Calculated properties

Within r²SCAN, Ta2LuYO8 [P2] is found to have a lattice constant a of 5.095 Å, a lattice parameter b of 5.445 Å and a length of lattice vector c of 5.281 Å.
Within PBEsol, Li substituting for Cu in CuAl2SiN4 [P-6m2] (1 in 4) is found to have a lattice constant a of 3.159 Å, a length of lattice vector c of 9.050 Å, a mean dopant–neighbour distance over the 3 closest atoms of 1.827 Å and a per-atom volume change ΔV/V_0 of -1.146 %.
Within PBE, Zr3HfO8 [P-42m] is found to have a lattice constant a of 5.108 Å and a length of lattice vector c of 5.268 Å.
Within PBE, TiMo2 [Fmmm] is found to have a lattice constant a of 3.152 Å, a lattice parameter b of 4.569 Å, a length of lattice vector c of 13.27 Å, a density ρ of 8.337 g cm⁻³, an average nearest-neighbour interatomic distance of 2.697 Å and a minimum interatomic distance of 2.679 Å.
Within PBEsol, Ge2STe [Cm] is found to have a lattice constant a of 7.090 Å, a lattice parameter b of 3.977 Å, a length of lattice vector c of 6.797 Å, a density ρ of 5.600 g cm⁻³, an average nearest-neighbour interatomic distance of 2.599 Å and a cell angle beta (conventional cell) of 109.3 °.
The point defect Ga_Si in 3C-SiC (1/16 substitution) was studied in PBEsol, where its lattice constant a equals 4.376 Å, its mean dopant–neighbour distance over the 4 closest atoms equals 1.997 Å and its per-atom volume change ΔV/V_0 equals 1.155 %.
The point defect N_O in Cu2O [Pn-3m] (1/8 substitution) was studied in LDA, where its lattice constant a equals 4.176 Å, its mean dopant–neighbour distance over the 4 closest atoms equals 1.775 Å and its per-atom volume change ΔV/V_0 equals -0.383 %.
The point defect Ni_W in W [Im-3m] (1/32 substitution) was studied in PBEsol, where its lattice constant a equals 3.146 Å, its mean dopant–neighbour distance over the 8 closest atoms equals 2.718 Å and its per-atom volume change ΔV/V_0 equals -0.771 %.